Task: estimate the r2SCAN meta-GGA result for Sn8Ba3Li4 (space group C2/m, No. 12).
Answer: elastic shear modulus 22.3 GPa, modulus of elasticity 54.7 GPa, Poisson's ratio ν 0.22, ρ_calc 5.39 g/cm³, bulk modulus under hydrostatic loading 32.9 GPa and AU 0.37

Q: What does r2SCAN meta-GGA give for Al2Te4O11 (space group P2_1/c, No. 14)?
A: The elastic shear modulus is 41.8 GPa, the modulus of elasticity is 103 GPa, the Poisson's ratio ν is 0.23, the ρ_calc is 5.03 g/cm³, the bulk modulus under hydrostatic loading is 62.5 GPa and the AU is 0.57.

When TaF5 (monoclinic, C2/m) is measured, the density is 5 g/cm³ (298 K).
Task: estimate the r2SCAN+rVV10 result for TaF5 (space group Pnma, No. 62).
Answer: elastic shear modulus 6.5 GPa, modulus of elasticity 17.3 GPa, Poisson's ratio ν 0.32, ρ_calc 5.07 g/cm³, bulk modulus under hydrostatic loading 15.0 GPa and AU 12

Q: What does r2SCAN meta-GGA give for Zn11MgY (space group C2/m, No. 12)?
A: The elastic shear modulus is 55.9 GPa, the modulus of elasticity is 137 GPa, the Poisson's ratio ν is 0.23, the ρ_calc is 6.79 g/cm³, the bulk modulus under hydrostatic loading is 84.4 GPa and the AU is 0.39.

Q: What does r2SCAN meta-GGA give for AuPtLa (space group C2/m, No. 12)?
A: The elastic shear modulus is 21.1 GPa, the modulus of elasticity is 59.3 GPa, the Poisson's ratio ν is 0.40, the ρ_calc is 12.9 g/cm³, the bulk modulus under hydrostatic loading is 100 GPa and the AU is 1.6.

Task: estimate the r2SCAN meta-GGA result for ScCuS2 (space group P3m1, No. 156).
Answer: elastic shear modulus 41.0 GPa, modulus of elasticity 107 GPa, Poisson's ratio ν 0.30, ρ_calc 3.96 g/cm³, bulk modulus under hydrostatic loading 90.9 GPa and AU 0.47

Task: estimate the r2SCAN meta-GGA result for Al4Rh3Co (space group P4/mmm, No. 123).
Answer: elastic shear modulus 119 GPa, modulus of elasticity 300 GPa, Poisson's ratio ν 0.26, ρ_calc 7.73 g/cm³, bulk modulus under hydrostatic loading 206 GPa and AU 0.06

In the lab, BiBaO3 (C2/m) shows a bulk modulus of 157 GPa (high-pressure X-ray diffraction). In the lab, BiBaO3 (orthorhombic) shows a density of 7.88 g/cm³.
Task: estimate the r2SCAN meta-GGA result for monoclinic BiBaO3 (space group C2/m, No. 12).
Answer: elastic shear modulus 46.3 GPa, modulus of elasticity 123 GPa, Poisson's ratio ν 0.33, ρ_calc 7.90 g/cm³, bulk modulus under hydrostatic loading 118 GPa and AU 0.49